DFT results

ZnSnAsP (space group I2₁2₁2₁, no. 24), Sb substituting for Sn; DD-RSH-CAM; transition level ε(0/+) measured from the VBM 1.22 eV; transition level ε(0/+) measured down from the CBM 0.00 eV
Ba₂CaAl₂P₄ (space group C2/m, no. 12), P-site vacancy, 4i site at (0.47, 0, 0.25); DD-RSH-CAM (remark: further charges may be stable); transition level ε(+/2+) measured from the VBM 0.05 eV; transition level ε(+/2+) measured down from the CBM 1.07 eV; transition level ε(0/+) measured from the VBM 1.11 eV; transition level ε(0/+) measured down from the CBM 0.02 eV
PtSiSb (space group Pbca, no. 61), Ge substituting for Sb; DFT-HSE06; transition level ε(−/0) measured from the VBM 0.00 eV; transition level ε(−/0) measured down from the CBM 0.38 eV
HgZn2Se3 (space group Cc), Li on Hg's site; DFT-HSE06; transition level ε(−/0) measured from the VBM 0.04 eV; transition level ε(−/0) measured down from the CBM 1.40 eV
SnGeO4 (space group I41md), Ge on Sn's site; DD-RSH-CAM; transition level ε(+/2+) measured from the VBM 0.48 eV; transition level ε(+/2+) measured down from the CBM 3.88 eV; transition level ε(0/+) measured from the VBM 1.26 eV; transition level ε(0/+) measured down from the CBM 3.10 eV
magnesium germanium nitride (space group I4̄2d, no. 122), Ge on the N site; r2SCAN with HSE06 band edges; transition level ε(+/3+) measured from the VBM 0.90 eV; transition level ε(+/3+) measured down from the CBM 3.06 eV; transition level ε(0/+) measured from the VBM 1.61 eV; transition level ε(0/+) measured down from the CBM 2.35 eV; transition level ε(−/0) measured from the VBM 2.79 eV; transition level ε(−/0) measured down from the CBM 1.17 eV
lithium hexafluorohafnate (space group P3̄1m, no. 162), Mg substituting for Li; DFT-HSE06 (remark: further charges may be stable); transition level ε(0/+) measured from the VBM 9.29 eV; transition level ε(0/+) measured down from the CBM 0.61 eV
C₂₀H₄₄Li₂N₄ (space group P1̄, no. 2), H-site vacancy, 2i site at (0.46, 0.12, 0.08); r2SCAN+rVV10 with HSE06 band edges; transition level ε(−/0) measured from the VBM 2.52 eV; transition level ε(−/0) measured down from the CBM 1.82 eV
MgZn₂S₃ (space group Imm2, no. 44), Mg-site vacancy; DFT-HSE06 (remark: further charges may be stable); transition level ε(0/2+) measured from the VBM 0.85 eV; transition level ε(0/2+) measured down from the CBM 2.84 eV; transition level ε(2−/0) measured from the VBM 1.29 eV; transition level ε(2−/0) measured down from the CBM 2.40 eV
strontium selenite (space group P2₁/m, no. 11), Na substituting for Sr; r2SCAN with HSE06 band edges (remark: further charges may be stable); transition level ε(−/0) measured from the VBM 0.83 eV; transition level ε(−/0) measured down from the CBM 4.32 eV
LiNbO3-type zinc metastannate, Sb substituting for Sn; r2SCAN with HSE06 band edges; transition level ε(0/+) measured from the VBM 3.13 eV; transition level ε(0/+) measured down from the CBM 0.01 eV
T2-MgAl2C2 (space group P-3m1), Sc on Mg's site; r2SCAN with HSE06 band edges (remark: further charges may be stable); transition level ε(0/+) measured from the VBM 1.84 eV; transition level ε(0/+) measured down from the CBM 0.66 eV
2H-gallium(II) sulfide, N substituting for S; DFT-HSE06; transition level ε(−/0) measured from the VBM 0.62 eV; transition level ε(−/0) measured down from the CBM 1.71 eV
MgHg₂S₃ (space group Cmc2₁, no. 36), Al substituting for Mg; DFT-HSE06; transition level ε(0/+) measured from the VBM 1.74 eV; transition level ε(0/+) measured down from the CBM 0.01 eV
2H-MoS2 (space group P63/mmc), Cl on S's site; DFT-r2SCAN; transition level ε(0/+) measured from the VBM 0.69 eV
beta-gallium oxide (space group C2/m, no. 12), Al-Mg pair (Al_Ga–Mg_Ga); DFT-HSE06; transition level ε(0/+) measured from the VBM 0.50 eV; transition level ε(0/+) measured down from the CBM 3.68 eV; transition level ε(−/0) measured from the VBM 0.83 eV; transition level ε(−/0) measured down from the CBM 3.36 eV